{"compound": "alpha-quartz silicon(IV) oxide", "system": "phosphorus dopant on a silicon site adjacent to a phosphorus dopant on a silicon site, total magnetic moment 1 μB for q = -1 and 0 μB for q = -2, metastable configuration at q = -1", "method": "HSE06", "remark": "one charge is never the lowest (negative U)", "mass-weighted displacement ΔQ between the charge states (-1/-2) [amu^½ Å]": 8.81, "largest displacement of an atom between the charge states (-1/-2) [Å]": 0.93}
{"compound": "alpha-aluminum(III) oxide", "system": "cobalt dopant on an aluminum site, total magnetic moment 0 μB for q = 0 and 1 μB for q = -1, metastable configuration at q = -1", "method": "HSE06", "remark": "a lower electronic state was found", "mass-weighted displacement ΔQ between the charge states (0/-1) [amu^½ Å]": 1.41, "largest displacement of an atom between the charge states (0/-1) [Å]": 0.13}
{"compound": "O_i in the interface region of Al2O3 on As-terminated In0.5Ga0.5As(001)", "system": "0.0 Å into the amorphous Al2O3 from interface 1, the upper As-terminated (001) face of In0.5Ga0.5As against Al2O3, bonded to 2 Al + 1 Ga at charge 0, bonded to 2 Al at charge -2", "method": "HSE06", "remark": "one site in one model; one charge is only metastable; the glass itself may hold the carrier; the defect moves or rebonds away from this site; this method missed its lab check; includes rebonding", "mass-weighted displacement ΔQ between the charge states (0/-2) [amu^½ Å]": 20.5}
{"compound": "monoclinic zirconium(IV) oxide", "space_group": "P2_1/c", "system": "nickel dopant on a zirconium site, total magnetic moment 2 μB for q = +2 and 1 μB for q = +1, metastable configuration at q = +1", "method": "DD-r2SCAN", "remark": "the same atoms are lower as another defect", "mass-weighted displacement ΔQ between the charge states (+2/+1) [amu^½ Å]": 2.47, "largest displacement of an atom between the charge states (+2/+1) [Å]": 0.13}
{"compound": "wurtzite AlN", "space_group": "P63mc", "system": "vanadium (V, which isn't a vacancy) on Al's site, net spin 1 μB at charge +1 and 2 μB at charge 0", "method": "HISS", "mass-weighted displacement ΔQ between the charge states (+1/0) [amu^½ Å]": 0.92, "largest displacement of an atom between the charge states (+1/0) [Å]": 0.10}
{"compound": "diamond cubic elemental silicon", "system": "substitutional tin adjacent to substitutional zinc, total spin moment of 0 μB in the 0 charge state and 1 μB in the -1 charge state", "method": "DD-r2SCAN", "mass-weighted displacement ΔQ between the charge states (0/-1) [amu^½ Å]": 1.17, "largest displacement of an atom between the charge states (0/-1) [Å]": 0.06}
{"compound": "indium gallium zinc oxide", "space_group": "P2/m", "system": "magnesium dopant on a zinc site adjacent to an indium vacancy, with an ordered cation distribution, In sublattice site surrounded by 6 O at 2.19 Å on average, net spin moment 2 μB when the charge is -1 and 1 μB when it is -2", "method": "HSE06", "remark": "the same atoms are lower as another defect", "mass-weighted displacement ΔQ between the charge states (-1/-2) [amu^½ Å]": 2.94, "largest displacement of an atom between the charge states (-1/-2) [Å]": 0.19}
{"compound": "alpha-gallium mononitride", "system": "sulfur dopant on a nitrogen site adjacent to a nitrogen vacancy, total spin moment of 0 μB in the +2 charge state and 1 μB in the +1 charge state", "method": "r2SCAN", "remark": "the pair isn't bound at some charges", "mass-weighted displacement ΔQ between the charge states (+2/+1) [amu^½ Å]": 3.09, "largest displacement of an atom between the charge states (+2/+1) [Å]": 0.21}
{"compound": "hafnium zirconate", "space_group": "Pc", "system": "yttrium dopant on a zirconium site, total spin moment of 1 μB in the 0 charge state and 0 μB in the -1 charge state", "method": "DD-r2SCAN", "remark": "the same atoms are lower as another defect", "mass-weighted displacement ΔQ between the charge states (0/-1) [amu^½ Å]": 3.16, "largest displacement of an atom between the charge states (0/-1) [Å]": 0.15}
{"compound": "zircon-type ZrSiO4", "system": "phosphorus dopant on a silicon site, total magnetic moment 1 μB for q = -2 and 0 μB for q = -3, metastable configuration at q = -3", "method": "HISS", "remark": "one charge is never the lowest (negative U)", "mass-weighted displacement ΔQ between the charge states (-2/-3) [amu^½ Å]": 2.68, "largest displacement of an atom between the charge states (-2/-3) [Å]": 0.40}
{"compound": "4H-SiC", "space_group": "P63mc", "system": "B on C's site next to Mg on Si's site, on the hexagonal site of C and the hexagonal site of Si, net spin 0 μB at charge +3 and 1 μB at charge +2, in a metastable form at charge +2", "method": "r2SCAN", "remark": "it has rearranged away from the named sites; the same atoms are lower as another defect; one charge is never the lowest (negative U); one charge would lose its carrier to a band", "mass-weighted displacement ΔQ between the charge states (+3/+2) [amu^½ Å]": 7.41, "largest displacement of an atom between the charge states (+3/+2) [Å]": 1.26}
{"compound": "wurtzite zinc monoxide", "space_group": "P6_3mc", "system": "tellurium dopant on an oxygen site, total magnetic moment 0 μB for q = +4 and 1 μB for q = +3, metastable configuration at q = +3", "method": "HISS", "remark": "the same atoms are lower as another defect; one charge is never the lowest (negative U); an unsure charge correction", "mass-weighted displacement ΔQ between the charge states (+4/+3) [amu^½ Å]": 8.96, "largest displacement of an atom between the charge states (+4/+3) [Å]": 0.81}
{"compound": "beta-Ga2O3", "space_group": "C2/m", "system": "S on O's site next to a vacancy of Ga, on the Ga site with 4 O neighbours at a mean 1.84 Å and the O site with 3 Ga neighbours at a mean 1.87 Å, net spin 1 μB at charge +2 and 0 μB at charge +1, in a metastable form at charge +1", "method": "r2SCAN", "remark": "it has rearranged away from the named sites; one charge is never the lowest (negative U); the same atoms are lower as another defect", "mass-weighted displacement ΔQ between the charge states (+2/+1) [amu^½ Å]": 4.28, "largest displacement of an atom between the charge states (+2/+1) [Å]": 0.33}
{"compound": "rutile tin(IV) oxide", "system": "magnesium dopant on a tin site, total spin moment of 3 μB in the +1 charge state and 2 μB in the 0 charge state", "method": "HSE06", "remark": "the same atoms are lower as another defect; the spin is unsure", "mass-weighted displacement ΔQ between the charge states (+1/0) [amu^½ Å]": 2.63, "largest displacement of an atom between the charge states (+1/0) [Å]": 0.17}
{"compound": "beta-trisilicon tetranitride", "space_group": "P6_3/m", "system": "titanium dopant on a silicon site adjacent to a nitrogen vacancy, N site with Si coordination number 3 and average bond distance 1.73 Å, supercell moment 0 μB for charge -1, 1 μB for charge -2, metastable atomic arrangement for charge -2", "method": "HISS", "mass-weighted displacement ΔQ between the charge states (-1/-2) [amu^½ Å]": 1.04, "largest displacement of an atom between the charge states (-1/-2) [Å]": 0.09}
{"compound": "zinc-blende GaAs", "space_group": "F-43m", "system": "F on As's site, net spin 1 μB at charge +1 and 0 μB at charge 0", "method": "r2SCAN", "remark": "one charge is never the lowest (negative U); it has rearranged away from the named sites", "mass-weighted displacement ΔQ between the charge states (+1/0) [amu^½ Å]": 10.11, "largest displacement of an atom between the charge states (+1/0) [Å]": 0.86}
{"compound": "monoclinic HfO2", "space_group": "P21/c", "system": "Y on Hf's site next to interstitial H, net spin 1 μB at charge -1 and 0 μB at charge -2, in a metastable form at charge -2", "method": "HSE06", "remark": "one charge is never the lowest (negative U); the pair isn't bound at some charges; one charge would lose its carrier to a band", "mass-weighted displacement ΔQ between the charge states (-1/-2) [amu^½ Å]": 2.22, "largest displacement of an atom between the charge states (-1/-2) [Å]": 0.13}
{"compound": "tetragonal strontium titanium trioxide", "system": "technetium dopant on a titanium site, total spin moment of 0 μB in the +3 charge state and 1 μB in the +2 charge state", "method": "HSE06", "remark": "depends on the cell's size; may include a distortion of the host itself", "mass-weighted displacement ΔQ between the charge states (+3/+2) [amu^½ Å]": 2.09, "largest displacement of an atom between the charge states (+3/+2) [Å]": 0.11}
{"compound": "C_i near the SiO2/4H-SiC(0001) and (000-1) interfaces (structure model 3)", "system": "4.8 Å into the amorphous SiO2 from interface 1, the Si face, (0001), of 4H-SiC against SiO2, bonded to 1 O + 1 Si at charge +2, bonded to 1 O + 2 Si at charge -2", "method": "HSE06", "remark": "one site in one model; includes a wider rearrangement of the stack; the defect moves or rebonds away from this site; its depth differs with its charge; this method missed its lab check; includes rebonding", "mass-weighted displacement ΔQ between the charge states (+2/0) [amu^½ Å]": 22.0}
{"compound": "rhombohedral lanthanum aluminium oxide", "space_group": "R-3c", "system": "vanadium dopant on an aluminum site, total spin moment of 2 μB in the 0 charge state and 3 μB in the -1 charge state", "method": "DD-r2SCAN", "mass-weighted displacement ΔQ between the charge states (0/-1) [amu^½ Å]": 1.72, "largest displacement of an atom between the charge states (0/-1) [Å]": 0.07}
{"compound": "CuAu-I ordered InGaAs2", "space_group": "P-4m2", "system": "Pd on Ga's site, net spin 1 μB at charge 0 and 0 μB at charge -1", "method": "r2SCAN", "remark": "one charge would lose its carrier to a band", "mass-weighted displacement ΔQ between the charge states (0/-1) [amu^½ Å]": 3.53, "largest displacement of an atom between the charge states (0/-1) [Å]": 0.21}
{"compound": "interstitial O near the interface of amorphous ZrO2 on amorphous Al2O3", "system": "0.9 Å into the amorphous Al2O3 from interface 1, bonded to 2 Al + 1 Zr at charge +2, bonded to 3 Al at charge -2", "method": "HSE06", "remark": "one site in one model; the defect moves or rebonds away from this site; this method missed its lab check; includes rebonding", "mass-weighted displacement ΔQ between the charge states (+2/0) [amu^½ Å]": 7.1}
{"compound": "near-interface Zn_Hf in an a-HfO2/a-In3GaZn2O8 stack", "system": "2.0 Å from interface 1 in a-HfO2, coordinated by 8 O", "method": "HSE06", "remark": "one site in one model; a metastable level; involves a charge at which the stack's own anions bond to each other; not converged with the cell's size; this method missed its lab check; includes rebonding", "mass-weighted displacement ΔQ between the charge states (+2/+1) [amu^½ Å]": 13.5}
{"compound": "zinc-blende InP", "space_group": "F-43m", "system": "Ta on In's site, net spin 0 μB at charge +2 and 1 μB at charge +1", "method": "DD-r2SCAN", "mass-weighted displacement ΔQ between the charge states (+2/+1) [amu^½ Å]": 1.52, "largest displacement of an atom between the charge states (+2/+1) [Å]": 0.04}
{"compound": "interstitial O near the interface of Al2O3 on 4H-SiC(0001)", "system": "0.4 Å into the amorphous Al2O3 from interface 2, the C face, (000-1), of 4H-SiC against Al2O3, bonded to 3 Si at charge +2, bonded to 2 Al + 1 C at charge -2", "method": "HSE06", "remark": "one site in one model; includes a wider rearrangement of the stack; the defect moves or rebonds away from this site; its depth differs with its charge; this method missed its lab check; includes rebonding", "mass-weighted displacement ΔQ between the charge states (+2/-2) [amu^½ Å]": 21.6}